{"formula": "In3Zr", "sg": "No. 221", "xc": "r²SCAN", "magnetization M [μB per atom]": 0.00}
{"formula": "NiPd2Zr", "sg": "No. 139", "xc": "r²SCAN", "magnetization M [μB per atom]": 0.00}
{"formula": "F2K2S2Zr", "sg": "No. 12", "xc": "r2SCAN+rVV10", "magnetization M [μB per atom]": 0.00}
{"formula": "half-Heusler PtSbY", "xc": "HSE", "magnetization M [μB per atom]": 0.00}
{"formula": "Cl2HgO2Sr2", "sg": "No. 12", "xc": "r²SCAN", "magnetization M [μB per atom]": 0.00}
{"formula": "Ac2O4Zn", "sg": "No. 139", "xc": "HSE", "magnetization M [μB per atom]": 0.00}
{"formula": "Ca2Nb2O7", "sg": "No. 9", "xc": "HSE", "magnetization M [μB per atom]": 0.00}
{"formula": "BaSr3Sb2O", "sg": "I4mm", "xc": "r²SCAN", "magnetization M [μB per atom]": 0.00}
{"formula": "Bi2Pt", "sg": "No. 164", "xc": "r2SCAN+rVV10", "magnetization M [μB per atom]": 0.00}
{"formula": "ZrCuSiAs-type AsLaOZn", "xc": "r²SCAN", "magnetization M [μB per atom]": 0.00}
{"formula": "barite-type O4SSr", "xc": "r2SCAN+rVV10", "magnetization M [μB per atom]": 0.00}
{"formula": "CaHg2B6O12", "sg": "C2", "xc": "HSE", "magnetization M [μB per atom]": 0.00}
{"formula": "S2SbTl", "sg": "No. 166", "xc": "r2SCAN+rVV10", "magnetization M [μB per atom]": 0.00}
{"formula": "ZrTi2", "sg": "P6/mmm", "xc": "r²SCAN", "magnetization M [μB per atom]": 0.00}
{"formula": "ordered CuSe0.5S0.5", "sg": "No. 156", "xc": "r²SCAN", "magnetization M [μB per atom]": 0.00}
{"formula": "Ca3Lu2Ni2", "sg": "No. 65", "xc": "r²SCAN", "magnetization M [μB per atom]": 0.00}